First-principles data

We ran DFT (PBEsol) on perovskite-type SrHfO3 in which barium replaces 2 of the strontium atoms in 8 formula units (one quasi-random cell, stress-free, space group P21/m, pseudocubic axes a ≤ b ≤ c, single domain at 0 K and fixed strain) (remark: the same calculation in r2SCAN+rVV10 missed its lab check) and found that its lowest principal static k-value is 29.0, its middle eigenvalue of the static dielectric tensor is 34.1 and its highest principal value of the static permittivity tensor is 37.0. We ran HSE06 on r2SCAN geometries on a Ga atom (bonded to 5 O at 1.88 to 2.06 Å) in indium gallium oxide (amorphous, 1 In per 5 Ga) (defect-free, quenched sample 1) (remark: such values missed their lab check; a learned potential made the glass) and found that its ⁷¹Ga quadrupole coupling C_Q (eQV_zz/h) is -16.1 MHz. We ran transition-state theory on rev-vdW-DF2//r2SCAN+rVV10 on the reaction SiMe3(NMe2) → C5H14NSi* + H* (by C-H scission, on the surface's metal atoms; SiMe3(NMe2) = (dimethylamino)trimethylsilane) on clean (100)-oriented TiN surface (1.16 nm² cell, gas at 10 Pa) (remark: this method missed its lab check on sticking probabilities; assumes that the H is carried off) and found that its log10 of the net turnover frequency in s⁻¹ at 150 °C, neglecting competing reactions is -8.8, its log10 of the net turnover frequency in s⁻¹ at 250 °C, neglecting competing reactions is -7.7, its log10 of the net turnover frequency in s⁻¹ at 350 °C, neglecting competing reactions is -6.9 and its log10 of the net turnover frequency in s⁻¹ at 450 °C, neglecting competing reactions is -6.3. We ran rev-vdW-DF2 on the reaction WO(OH)* + H* → WO* + H2O* on W(110) (remark: the saddle is only one stage's, and another may be higher; DFT didn't follow the whole path) and found that its W-O bond length in the transition state (breaking bond) is 3.44 angstrom, its length of the forming O-H bond in the transition state is 0.98 angstrom, its absolute value of the transition-state imaginary frequency, frozen slab is 189 cm^-1, its net Bader charge of the adsorbate at the transition state is -0.62 e and its ZPE correction to the forward barrier is 0.07 eV. When SiMe3(OH) adsorbed on Ir(111), with a quarter layer of O in fcc hollows (2×2) (coverage 0.98 per nm², intact) is calculated with r2SCAN+rVV10 (remark: not checked against measurements), the E_ad (negative values indicate attraction to the surface) is -1.23 eV. When strontium-doped Hf0.5Zr0.5O2 in the polar Pca2_1 phase, Sr on 3.12% of cation sites with compensating V_O on 1.56% of O sites ((111) film at -2% biaxial strain, one quasi-random Zr16Hf15SrO63 cell, single domain, axis 1 the long one and 3 along the polarization as counted from fluorite) is calculated with DFT-LDA (remark: not checked against measurements), the C44 is 90 GPa, the C55 is 96 GPa and the C66 is 128 GPa. We ran r2SCAN meta-GGA on a nitrogen vacancy neighboring a germanium atom occupying a silicon lattice site in β-trisilicon tetranitride (P63/m, hexagonal) (on the N site with 3 Si neighbours at a mean 1.73 Å, net spin 1 μB at charge 0 and 0 μB at charge -1, in a metastable form at charge -1) and found that its configuration coordinate displacement ΔQ for the 0/-1 transition is 2.46 amu^½ Å and its maximum atomic displacement between charge states 0 and -1 is 0.24 angstrom. When a Si dangling bond (backed by three N) with added H near the interface of SiO2 on Si3N4 (model 2) (5.4 Å into the amorphous Si3N4 from interface 1) is calculated with HISS (remark: one site in one model; the defect moves or rebonds away from this site; a lower structure may be missing; not checked against measurements), the E_b(H) at E_F = midgap of a-Si3N4 (vs. free H atom, E_b > 0 means bound) is 2.95 eV and the binding energy E_b referenced to an isolated H atom, positive for a bound state, for the Fermi level at the conduction band minimum of amorphous Si3N4 is 0.32 eV. We ran scalar-relativistic r2SCAN on the O + Tl system (two neutral atoms in free space) (lowest electronic state found, classical scattering by the repulsive part of the potential, by centre-of-mass energy) (remark: not checked against measurements) and found that its transport cross section at 100 eV is 3.24 Å², its transport cross section at 300 eV is 1.97 Å², its transport cross section at 1000 eV is 1.01 Å² and its transport cross section at 3000 eV is 0.488 Å². We ran LAK on r2SCAN geometries on a Zn atom (bonded to 5 O at 1.99 to 2.27 Å) in amorphous Ga-Zn oxide (Ga:Zn = 1:1) (defect-free, quenched sample 1) (remark: such values missed their lab check; a learned potential made the glass) and found that its zinc-67 quadrupolar coupling C_Q is 19.1 MHz. When the reaction Al(acac)Cl2* → Al(acac)Cl* + Cl* on Al/Rh-terminated RhAl(110) (acac: acetylacetonate) is calculated with RPBE//rev-vdW-DF2, the TS energy vs. gas-phase reactant is 1.10 eV. We ran r2SCAN-D4//ωB97X-D3(BJ) on the gas-phase dissociative ionization e⁻ + SiH(OEt)3 → Si(OEt)3 + H⁺ + 2 e⁻ (remark: not checked against measurements) and found that its thermochemical threshold at 0 K is 17.50 eV.